Computed values

Crystal; System; Theory; Remark; Result
bare Ru(0001) slab; "reaction [C5H14NSi]* + HfCpCl3 → Cl* + [C5H14NSi]Hf(C5H5)Cl2* (HfCpCl3 = trichloro(cyclopentadienyl)hafnium) at a full inhibitor layer of (dimethylamino)trimethylsilane (bound by SiMe3(NMe2) → SiC5H14N* + ½ H2; 1.9 per nm²), A = 1.57 nm² per cell"; r2SCAN+rVV10; not checked against measurements; reaction energy (from the separated reactants to the adsorbed products) -0.09 eV
non-crystalline Si3N4; reaction Si-N + NH3 → Si-NH2 + H-N of one molecule with one Si-N bond, average of 3 typical bonds; PBE0-D3(BJ) on r2SCAN+rVV10 geometries; "the same calculation in r2SCAN+rVV10 missed its lab check on reaction energies; a learned potential made the glass; many such bonds gave no path; at some sites the attacked bond doesn't fully break"; reaction energy (from the free gas and the empty glass, negative if favourable) 1.51 eV
bond scission of adsorbed CH3CH2CH2CH2 that gives CH3CH2CH2CH* and H* on platinum (111); -; rev-vdW-DF2; not checked against measurements; reaction energy (each species adsorbed separately) 0.01 eV
otherwise clean Si0.5Ge0.5(001)-2×1, strained to the lattice of Si (−2.0%); "reaction PH2* → PH* + H* (decomposition of an adsorbed fragment; the group's H moves to a surface Si atom that is two bonds from its site, and its P atom bonds to a surface Ge atom that is two bonds from its site) at the two atoms of one dimer (Si-PH2 and Si-H), 2.36 nm² cell"; rev-vdW-DF2//r2SCAN+rVV10; "not checked against measurements; one random arrangement of the alloy; the reference surface relaxed to a lower form"; reaction energy (to the product, at the best site found) -0.03 eV